Computed values

gas-phase ligand-exchange reaction WH(O)₂Cl + SiH₄ → WH₂(O)₂ + SiH₃Cl
functional: transition-state theory with Eckart tunneling on ωB97M-V//ωB97X-D3(BJ)
remark: not checked against measurements
log10 of the high-pressure-limit rate constant (cm³ molecule⁻¹ s⁻¹) at 100 °C: -27.4
log10 of the high-pressure-limit rate constant (cm³ molecule⁻¹ s⁻¹) at 200 °C: -24.5
log10 of the high-pressure-limit rate constant (cm³ molecule⁻¹ s⁻¹) at 300 °C: -22.5
log10 of the high-pressure-limit rate constant (cm³ molecule⁻¹ s⁻¹) at 400 °C: -21.1

gas-phase silylation Sc(Me-amd)Cp2 + SiH4 → Sc(Me-amd)(SiH3)Cp + CpH, Me-amd: N,N'-dimethylacetamidinate
functional: transition-state theory with Eckart tunneling on PBE0-D3(BJ)//ωB97X-D3(BJ)
remark: not checked against measurements
log10 of the high-pressure-limit rate constant (cm³ molecule⁻¹ s⁻¹) at 100 °C: -36.9
log10 of the high-pressure-limit rate constant (cm³ molecule⁻¹ s⁻¹) at 200 °C: -32.0
log10 of the high-pressure-limit rate constant (cm³ molecule⁻¹ s⁻¹) at 300 °C: -28.8
log10 of the high-pressure-limit rate constant (cm³ molecule⁻¹ s⁻¹) at 400 °C: -26.5

the gas-phase ligand exchange WH3Cl2 + AlH3 → WH4Cl + AlH2Cl
functional: transition-state theory with Eckart tunneling on PBE0-D3(BJ)//ωB97X-D3(BJ)
remark: not checked against measurements; in ωB97M-V at 300 °C it's limited by collisions, so only an upper bound; one step's saddle wasn't found in DFT; part of the path wasn't followed, so the barrier may be higher; overstated, as the saddle lies below the reactants; the pair may be trapped as a complex; strong spin-orbit coupling is left out
log10 of the high-pressure-limit rate constant (cm³ molecule⁻¹ s⁻¹) at 100 °C: -9.4
log10 of the high-pressure-limit rate constant (cm³ molecule⁻¹ s⁻¹) at 200 °C: -9.3
log10 of the high-pressure-limit rate constant (cm³ molecule⁻¹ s⁻¹) at 300 °C: -9.3
log10 of the high-pressure-limit rate constant (cm³ molecule⁻¹ s⁻¹) at 400 °C: -9.3

gas-phase reaction Al(C<sub>2</sub>H<sub>5</sub>)F<sub>2</sub> + HF → AlF<sub>3</sub> + C<sub>2</sub>H<sub>6</sub>
functional: transition-state theory with Eckart tunneling on PBE0-D3(BJ)//ωB97X-D3(BJ)
remark: the same calculation in ωB97M-V missed its lab check on rates; overstated, as the saddle lies below the reactants
log10 of the high-pressure-limit rate constant (cm³ molecule⁻¹ s⁻¹) at 100 °C: -10.0
log10 of the high-pressure-limit rate constant (cm³ molecule⁻¹ s⁻¹) at 200 °C: -10.6
log10 of the high-pressure-limit rate constant (cm³ molecule⁻¹ s⁻¹) at 300 °C: -11.0
log10 of the high-pressure-limit rate constant (cm³ molecule⁻¹ s⁻¹) at 400 °C: -11.3

gas-phase oxidative addition of H<sub>2</sub>O to CuI to form CuH(OH)I
functional: transition-state theory with Eckart tunneling on PW6B95-D3(BJ)//ωB97X-D3(BJ)
remark: the same calculation in ωB97M-V missed its lab check on rates; part of the path wasn't followed, so the barrier may be higher; needs a change of spin, so may be far slower; may be far slower at low pressure; a path in another spin may be far faster
log₁₀ k<sub>∞</sub> at 100 °C (triplet PES, k<sub>∞</sub> in cm³ molec⁻¹ s⁻¹): -51.5
log₁₀ k<sub>∞</sub> at 200 °C (triplet PES, k<sub>∞</sub> in cm³ molec⁻¹ s⁻¹): -43.0
log₁₀ k<sub>∞</sub> at 300 °C (triplet PES, k<sub>∞</sub> in cm³ molec⁻¹ s⁻¹): -37.5
log₁₀ k<sub>∞</sub> at 400 °C (triplet PES, k<sub>∞</sub> in cm³ molec⁻¹ s⁻¹): -33.6

gas-phase abstraction Cu(iPr-amd) + H → Cu(CH<sub>3</sub>CH(CH<sub>2</sub>)NC(CH<sub>3</sub>)NCH(CH<sub>3</sub>)CH<sub>3</sub>) + H<sub>2</sub>, iPr-amd: N,N'-diisopropylacetamidinate
functional: transition-state theory with Eckart tunneling on ωB97M-V//ωB97X-D3(BJ)
remark: not checked against measurements; the pair may be trapped as a complex
log10 of the high-pressure-limit rate constant (cm³ molecule⁻¹ s⁻¹) at 100 °C: -13.2

gas-phase oxidative addition of CH<sub>3</sub>CH<sub>2</sub>I to MoBr<sub>4</sub> to form Mo(C<sub>2</sub>H<sub>5</sub>)Br<sub>4</sub>I
functional: transition-state theory with Eckart tunneling on PBE0-D3(BJ)//ωB97X-D3(BJ) (ωB97X-V for some structures)
remark: the same calculation in ωB97M-V missed its lab check on rates; spin-contaminated; needs a change of spin, so may be far slower; may be far slower at low pressure; a path in another spin may be far faster; backside and radical paths weren't searched
log10 k (k in cm³ molecule⁻¹ s⁻¹, 100 °C, singlet path, high-pressure limit): -36.0
log10 k (k in cm³ molecule⁻¹ s⁻¹, 200 °C, singlet path, high-pressure limit): -31.6
log10 k (k in cm³ molecule⁻¹ s⁻¹, 300 °C, singlet path, high-pressure limit): -28.6
log10 k (k in cm³ molecule⁻¹ s⁻¹, 400 °C, singlet path, high-pressure limit): -26.5

gas-phase ligand exchange NiCl2 + Si(CH3)3(N(CH3)2) → Ni(N(CH3)2)Cl + SiCl(CH3)3
functional: transition-state theory with Eckart tunneling on ωB97M-V//ωB97X-D3(BJ)
remark: not checked against measurements; the pair may be trapped as a complex
log10 of the high-pressure-limit rate constant (cm³ molecule⁻¹ s⁻¹) at 100 °C: -19.5
log10 of the high-pressure-limit rate constant (cm³ molecule⁻¹ s⁻¹) at 200 °C: -18.6
log10 of the high-pressure-limit rate constant (cm³ molecule⁻¹ s⁻¹) at 300 °C: -17.9
log10 of the high-pressure-limit rate constant (cm³ molecule⁻¹ s⁻¹) at 400 °C: -17.5

addition reaction CrO<sub>2</sub>Cl<sub>2</sub> + NH<sub>3</sub> → Cr(NH<sub>2</sub>O)(OH)Cl<sub>2</sub> in the gas phase
functional: transition-state theory with Eckart tunneling on PBE0-D3(BJ)//ωB97X-D3(BJ)
remark: not checked against measurements; spin-contaminated; part of the path wasn't followed, so the barrier may be higher; one step's saddle wasn't found in DFT; needs a change of spin, so may be far slower; may be far slower at low pressure
log10 k (k in cm³ molecule⁻¹ s⁻¹, 100 °C, singlet path, high-pressure limit): -23.4
log10 k (k in cm³ molecule⁻¹ s⁻¹, 200 °C, singlet path, high-pressure limit): -21.3
log10 k (k in cm³ molecule⁻¹ s⁻¹, 300 °C, singlet path, high-pressure limit): -19.8
log10 k (k in cm³ molecule⁻¹ s⁻¹, 400 °C, singlet path, high-pressure limit): -18.7

gas-phase reaction TaCl<sub>5</sub> + HBr → TaBrCl<sub>4</sub> + HCl
functional: transition-state theory with Eckart tunneling on r2SCAN-D4//ωB97X-D3(BJ)
remark: the same calculation in ωB97M-V missed its lab check on rates
log10 of the high-pressure-limit rate constant (cm³ molecule⁻¹ s⁻¹) at 100 °C: -14.4
log10 of the high-pressure-limit rate constant (cm³ molecule⁻¹ s⁻¹) at 200 °C: -14.1
log10 of the high-pressure-limit rate constant (cm³ molecule⁻¹ s⁻¹) at 300 °C: -13.9
log10 of the high-pressure-limit rate constant (cm³ molecule⁻¹ s⁻¹) at 400 °C: -13.7

gas-phase reaction Ga(CH<sub>3</sub>)<sub>2</sub>(NH<sub>2</sub>) + NH<sub>3</sub> → Ga(CH<sub>3</sub>)(NH<sub>2</sub>)<sub>2</sub> + CH<sub>4</sub>
functional: transition-state theory with Eckart tunneling on PW6B95-D3(BJ)//ωB97X-D3(BJ)
remark: the same calculation in ωB97M-V missed its lab check on rates
log10 of the high-pressure-limit rate constant (cm³ molecule⁻¹ s⁻¹) at 100 °C: -26.0
log10 of the high-pressure-limit rate constant (cm³ molecule⁻¹ s⁻¹) at 200 °C: -23.4
log10 of the high-pressure-limit rate constant (cm³ molecule⁻¹ s⁻¹) at 300 °C: -21.6
log10 of the high-pressure-limit rate constant (cm³ molecule⁻¹ s⁻¹) at 400 °C: -20.3

gas-phase reaction W(NH<sub>2</sub>)<sub>3</sub>Cl<sub>3</sub> + NH<sub>3</sub> → W(NH<sub>2</sub>)<sub>4</sub>Cl<sub>2</sub> + HCl
functional: transition-state theory with Eckart tunneling on PBE0-D3(BJ)//ωB97X-D3(BJ) (ωB97X-V for some structures)
remark: the same calculation in ωB97M-V missed its lab check on rates
log10 of the high-pressure-limit rate constant (cm³ molecule⁻¹ s⁻¹) at 100 °C: -17.6
log10 of the high-pressure-limit rate constant (cm³ molecule⁻¹ s⁻¹) at 200 °C: -16.6
log10 of the high-pressure-limit rate constant (cm³ molecule⁻¹ s⁻¹) at 300 °C: -15.9
log10 of the high-pressure-limit rate constant (cm³ molecule⁻¹ s⁻¹) at 400 °C: -15.5

the gas-phase abstraction Ru(Me-amd)2(CO)2 + CH3 → Ru(CH3NC(CH2)NCH3)(Me-amd)(CO)2 + CH4, Me-amd: N,N'-dimethylacetamidinate
functional: transition-state theory with Eckart tunneling on r2SCAN-D4//ωB97X-D3(BJ)
remark: not checked against measurements
log10 of the high-pressure-limit rate constant (cm³ molecule⁻¹ s⁻¹) at 100 °C: -15.9
log10 of the high-pressure-limit rate constant (cm³ molecule⁻¹ s⁻¹) at 200 °C: -15.4
log10 of the high-pressure-limit rate constant (cm³ molecule⁻¹ s⁻¹) at 300 °C: -15.1
log10 of the high-pressure-limit rate constant (cm³ molecule⁻¹ s⁻¹) at 400 °C: -14.7

gas-phase oxidative addition of HI to Co(CH<sub>2</sub>CHCH<sub>2</sub>)(CO)<sub>2</sub> to form CoH(CH<sub>2</sub>CHCH<sub>2</sub>)I(CO)<sub>2</sub>
functional: transition-state theory with Eckart tunneling on r2SCAN-D4//ωB97X-D3(BJ)
remark: the same calculation in ωB97M-V missed its lab check on rates; overstated, as the saddle lies below the reactants; may be far slower at low pressure
log10 of the high-pressure-limit rate constant (cm³ molecule⁻¹ s⁻¹) at 100 °C: -10.7
log10 of the high-pressure-limit rate constant (cm³ molecule⁻¹ s⁻¹) at 200 °C: -11.4
log10 of the high-pressure-limit rate constant (cm³ molecule⁻¹ s⁻¹) at 300 °C: -11.8
log10 of the high-pressure-limit rate constant (cm³ molecule⁻¹ s⁻¹) at 400 °C: -12.1

the gas-phase abstraction Rh(EtCp)(CO)2 + NH2 → Rh(cyclo[C(CHCH3)CHCHCHCH])(CO)2 + NH3
functional: transition-state theory with Eckart tunneling on r2SCAN-D4//ωB97X-D3(BJ)
remark: not checked against measurements
log10 of the high-pressure-limit rate constant (cm³ molecule⁻¹ s⁻¹) at 100 °C: -12.9
log10 of the high-pressure-limit rate constant (cm³ molecule⁻¹ s⁻¹) at 200 °C: -12.9
log10 of the high-pressure-limit rate constant (cm³ molecule⁻¹ s⁻¹) at 300 °C: -12.8
log10 of the high-pressure-limit rate constant (cm³ molecule⁻¹ s⁻¹) at 400 °C: -12.7

gas-phase protolysis Pt(CH3)(NH2)(cod) + NH3 → Pt(NH2)2(cod) + CH4, cod: 1,5-cyclooctadiene
functional: transition-state theory with Eckart tunneling on ωB97M-V//ωB97X-D3(BJ)
remark: this method missed its lab check on rates
log10 of the high-pressure-limit rate constant (cm³ molecule⁻¹ s⁻¹) at 100 °C: -40.0
log10 of the high-pressure-limit rate constant (cm³ molecule⁻¹ s⁻¹) at 200 °C: -34.8
log10 of the high-pressure-limit rate constant (cm³ molecule⁻¹ s⁻¹) at 300 °C: -31.2
log10 of the high-pressure-limit rate constant (cm³ molecule⁻¹ s⁻¹) at 400 °C: -28.6

the gas-phase protolysis Ga(C2H5)I2 + HI → GaI3 + C2H6
functional: transition-state theory with Eckart tunneling on r2SCAN-D4//ωB97X-D3(BJ)
remark: the same calculation in ωB97M-V missed its lab check on rates
log10 of the high-pressure-limit rate constant (cm³ molecule⁻¹ s⁻¹) at 100 °C: -18.2
log10 of the high-pressure-limit rate constant (cm³ molecule⁻¹ s⁻¹) at 200 °C: -17.4
log10 of the high-pressure-limit rate constant (cm³ molecule⁻¹ s⁻¹) at 300 °C: -16.7
log10 of the high-pressure-limit rate constant (cm³ molecule⁻¹ s⁻¹) at 400 °C: -16.3

the gas-phase protolysis SnH2(CH3)2 + H2 → SnH3(CH3) + CH4
functional: transition-state theory with Eckart tunneling on PBE0-D3(BJ)//ωB97X-D3(BJ)
remark: the same calculation in ωB97M-V missed its lab check on rates
log10 of the high-pressure-limit rate constant (cm³ molecule⁻¹ s⁻¹) at 100 °C: -46.3
log10 of the high-pressure-limit rate constant (cm³ molecule⁻¹ s⁻¹) at 200 °C: -40.0
log10 of the high-pressure-limit rate constant (cm³ molecule⁻¹ s⁻¹) at 300 °C: -35.3
log10 of the high-pressure-limit rate constant (cm³ molecule⁻¹ s⁻¹) at 400 °C: -31.8

gas-phase reaction Ti(NH<sub>2</sub>)Br<sub>3</sub> + NH<sub>3</sub> → Ti(NH<sub>2</sub>)<sub>2</sub>Br<sub>2</sub> + HBr
functional: transition-state theory with Eckart tunneling on r2SCAN-D4//ωB97X-D3(BJ)
remark: the same calculation in ωB97M-V missed its lab check on rates
log10 of the high-pressure-limit rate constant (cm³ molecule⁻¹ s⁻¹) at 100 °C: -20.7
log10 of the high-pressure-limit rate constant (cm³ molecule⁻¹ s⁻¹) at 200 °C: -19.2
log10 of the high-pressure-limit rate constant (cm³ molecule⁻¹ s⁻¹) at 300 °C: -18.3
log10 of the high-pressure-limit rate constant (cm³ molecule⁻¹ s⁻¹) at 400 °C: -17.6

the gas-phase reaction Hf(N(CH3)2)3Cp + cyclo[CH2SiH2CH2SiH2] → Hf(CH2SiH2CH2SiH2(cyclo[CHCHCHCHCH]))(N(CH3)2)3, second reactant: a molecular model of a carbosilane ring of two Si; surface modeled: a low-k organosilicate
functional: transition-state theory with Eckart tunneling on ωB97M-V//ωB97X-D3(BJ)
remark: not checked against measurements; another of the model's groups binds in the highest saddle, which may lie too low
log10 of the high-pressure-limit rate constant (cm³ molecule⁻¹ s⁻¹) at 100 °C: -43.9
log10 of the high-pressure-limit rate constant (cm³ molecule⁻¹ s⁻¹) at 200 °C: -37.9
log10 of the high-pressure-limit rate constant (cm³ molecule⁻¹ s⁻¹) at 300 °C: -34.0
log10 of the high-pressure-limit rate constant (cm³ molecule⁻¹ s⁻¹) at 400 °C: -31.3

vapor-phase ligand metathesis of SiCl(CH<sub>2</sub>CH<sub>3</sub>)<sub>2</sub>(CH<sub>3</sub>) with Zn(C<sub>2</sub>H<sub>5</sub>)<sub>2</sub> giving SiCl(CH<sub>2</sub>CH<sub>3</sub>)<sub>3</sub> and Zn(C<sub>2</sub>H<sub>5</sub>)(CH<sub>3</sub>)
functional: transition-state theory with Eckart tunneling on r2SCAN-D4//ωB97X-D3(BJ)
remark: not checked against measurements; a lower saddle may exist
log10 of the high-pressure-limit rate constant (cm³ molecule⁻¹ s⁻¹) at 100 °C: -41.6
log10 of the high-pressure-limit rate constant (cm³ molecule⁻¹ s⁻¹) at 200 °C: -36.5
log10 of the high-pressure-limit rate constant (cm³ molecule⁻¹ s⁻¹) at 300 °C: -33.1
log10 of the high-pressure-limit rate constant (cm³ molecule⁻¹ s⁻¹) at 400 °C: -30.7

gas-phase reaction SiHI<sub>2</sub>OH + H<sub>2</sub>O → SiI<sub>2</sub>(OH)<sub>2</sub> + H<sub>2</sub>
functional: transition-state theory with Eckart tunneling on r2SCAN-D4//ωB97X-D3(BJ)
remark: the same calculation in ωB97M-V missed its lab check on rates
log10 of the high-pressure-limit rate constant (cm³ molecule⁻¹ s⁻¹) at 100 °C: -29.8
log10 of the high-pressure-limit rate constant (cm³ molecule⁻¹ s⁻¹) at 200 °C: -26.6
log10 of the high-pressure-limit rate constant (cm³ molecule⁻¹ s⁻¹) at 300 °C: -24.4
log10 of the high-pressure-limit rate constant (cm³ molecule⁻¹ s⁻¹) at 400 °C: -22.8

gas-phase abstraction Ru(EtCp)(dmpd) + F → Ru(cyclo[C(CHCH3)CHCHCHCH])(dmpd) + HF, dmpd: 2,4-dimethylpentadienyl
functional: transition-state theory with Eckart tunneling on PW6B95-D3(BJ)//ωB97X-D3(BJ)
remark: not checked against measurements; in ωB97M-V at 300 °C it's limited by collisions, so only an upper bound; overstated, as the saddle lies below the reactants
log10 of the high-pressure-limit rate constant (cm³ molecule⁻¹ s⁻¹) at 100 °C: -9.3
log10 of the high-pressure-limit rate constant (cm³ molecule⁻¹ s⁻¹) at 200 °C: -9.2
log10 of the high-pressure-limit rate constant (cm³ molecule⁻¹ s⁻¹) at 300 °C: -9.2
log10 of the high-pressure-limit rate constant (cm³ molecule⁻¹ s⁻¹) at 400 °C: -9.2

vapor-phase exchange reaction of Hf(CH<sub>3</sub>O)<sub>4</sub> with SiH<sub>3</sub>N(CH<sub>3</sub>)<sub>2</sub> yielding Hf(N(CH<sub>3</sub>)<sub>2</sub>)(CH<sub>3</sub>O)<sub>3</sub> and SiH<sub>3</sub>OCH<sub>3</sub>
functional: transition-state theory with Eckart tunneling on PBE0-D3(BJ)//ωB97X-D3(BJ)
remark: not checked against measurements; part of the path wasn't followed, so the barrier may be higher
log10 of the high-pressure-limit rate constant (cm³ molecule⁻¹ s⁻¹) at 100 °C: -19.1
log10 of the high-pressure-limit rate constant (cm³ molecule⁻¹ s⁻¹) at 200 °C: -18.2
log10 of the high-pressure-limit rate constant (cm³ molecule⁻¹ s⁻¹) at 300 °C: -17.6
log10 of the high-pressure-limit rate constant (cm³ molecule⁻¹ s⁻¹) at 400 °C: -17.1

addition reaction OsO<sub>4</sub> + GeH<sub>4</sub> → OsO<sub>2</sub>(GeH<sub>3</sub>O)(OH) in the gas phase
functional: transition-state theory with Eckart tunneling on ωB97M-V//ωB97X-D3(BJ)
remark: not checked against measurements; may be far slower at low pressure
log10 of the high-pressure-limit rate constant (cm³ molecule⁻¹ s⁻¹) at 100 °C: -22.2
log10 of the high-pressure-limit rate constant (cm³ molecule⁻¹ s⁻¹) at 200 °C: -20.1
log10 of the high-pressure-limit rate constant (cm³ molecule⁻¹ s⁻¹) at 300 °C: -18.7
log10 of the high-pressure-limit rate constant (cm³ molecule⁻¹ s⁻¹) at 400 °C: -17.7

gas-phase insertion Pt(MeCp)(CH3)3 + SiF2 → Pt(SiF2CH3)(MeCp)(CH3)2
functional: transition-state theory with Eckart tunneling on PBE0-D3(BJ)//ωB97X-D3(BJ)
remark: the same calculation in ωB97M-V missed its lab check on rates; a far lower saddle may exist; may be far slower at low pressure
log10 of the high-pressure-limit rate constant (cm³ molecule⁻¹ s⁻¹) at 100 °C: -28.7
log10 of the high-pressure-limit rate constant (cm³ molecule⁻¹ s⁻¹) at 200 °C: -25.9
log10 of the high-pressure-limit rate constant (cm³ molecule⁻¹ s⁻¹) at 300 °C: -24.0
log10 of the high-pressure-limit rate constant (cm³ molecule⁻¹ s⁻¹) at 400 °C: -22.6

gas-phase reaction MoF<sub>5</sub> + HCOOH → Mo(HCOO)F<sub>4</sub> + HF
functional: transition-state theory with Eckart tunneling on ωB97M-V//ωB97X-D3(BJ)
remark: this method missed its lab check on rates; a lower saddle may exist; overstated, as the saddle lies below the reactants
log10 of the high-pressure-limit rate constant (cm³ molecule⁻¹ s⁻¹) at 100 °C: -13.6
log10 of the high-pressure-limit rate constant (cm³ molecule⁻¹ s⁻¹) at 200 °C: -13.8
log10 of the high-pressure-limit rate constant (cm³ molecule⁻¹ s⁻¹) at 300 °C: -13.9
log10 of the high-pressure-limit rate constant (cm³ molecule⁻¹ s⁻¹) at 400 °C: -13.9

the gas-phase ligand exchange Zr(N(CH3)2)4 + SiH2Cl2 → Zr(N(CH3)2)3Cl + SiH2ClN(CH3)2
functional: transition-state theory with Eckart tunneling on r2SCAN-D4//ωB97X-D3(BJ)
remark: not checked against measurements; overstated, as the saddle lies below the reactants
log10 of the high-pressure-limit rate constant (cm³ molecule⁻¹ s⁻¹) at 100 °C: -13.0
log10 of the high-pressure-limit rate constant (cm³ molecule⁻¹ s⁻¹) at 200 °C: -13.8
log10 of the high-pressure-limit rate constant (cm³ molecule⁻¹ s⁻¹) at 300 °C: -14.2
log10 of the high-pressure-limit rate constant (cm³ molecule⁻¹ s⁻¹) at 400 °C: -14.5

the gas-phase protolysis SiHI2CH3 + HI → SiHI3 + CH4
functional: transition-state theory with Eckart tunneling on r2SCAN-D4//ωB97X-D3(BJ)
remark: the same calculation in ωB97M-V missed its lab check on rates
log10 of the high-pressure-limit rate constant (cm³ molecule⁻¹ s⁻¹) at 100 °C: -38.1
log10 of the high-pressure-limit rate constant (cm³ molecule⁻¹ s⁻¹) at 200 °C: -32.9
log10 of the high-pressure-limit rate constant (cm³ molecule⁻¹ s⁻¹) at 300 °C: -29.6
log10 of the high-pressure-limit rate constant (cm³ molecule⁻¹ s⁻¹) at 400 °C: -27.2

the gas-phase protolysis WOF4 + (CH3)2NNH2 → WO(CH3N(CH3)NH)F3 + HF
functional: transition-state theory with Eckart tunneling on ωB97M-V//ωB97X-D3(BJ)
remark: this method missed its lab check on rates; overstated, as the saddle lies below the reactants
log10 of the high-pressure-limit rate constant (cm³ molecule⁻¹ s⁻¹) at 100 °C: -14.1
log10 of the high-pressure-limit rate constant (cm³ molecule⁻¹ s⁻¹) at 200 °C: -14.4
log10 of the high-pressure-limit rate constant (cm³ molecule⁻¹ s⁻¹) at 300 °C: -14.6
log10 of the high-pressure-limit rate constant (cm³ molecule⁻¹ s⁻¹) at 400 °C: -14.6

vapor-phase ligand metathesis of ZrH<sub>2</sub>Cl<sub>2</sub> with SiH<sub>4</sub> giving ZrH<sub>3</sub>Cl and SiH<sub>3</sub>Cl
functional: transition-state theory with Eckart tunneling on r2SCAN-D4//ωB97X-D3(BJ)
remark: not checked against measurements
log10 of the high-pressure-limit rate constant (cm³ molecule⁻¹ s⁻¹) at 100 °C: -28.4
log10 of the high-pressure-limit rate constant (cm³ molecule⁻¹ s⁻¹) at 200 °C: -24.6
log10 of the high-pressure-limit rate constant (cm³ molecule⁻¹ s⁻¹) at 300 °C: -22.6
log10 of the high-pressure-limit rate constant (cm³ molecule⁻¹ s⁻¹) at 400 °C: -21.2

the gas-phase protolysis MoCl3F3 + HCl → MoCl4F2 + HF
functional: transition-state theory with Eckart tunneling on PBE0-D3(BJ)//ωB97X-D3(BJ)
remark: the same calculation in ωB97M-V missed its lab check on rates
log10 of the high-pressure-limit rate constant (cm³ molecule⁻¹ s⁻¹) at 100 °C: -24.6
log10 of the high-pressure-limit rate constant (cm³ molecule⁻¹ s⁻¹) at 200 °C: -22.3
log10 of the high-pressure-limit rate constant (cm³ molecule⁻¹ s⁻¹) at 300 °C: -20.7
log10 of the high-pressure-limit rate constant (cm³ molecule⁻¹ s⁻¹) at 400 °C: -19.6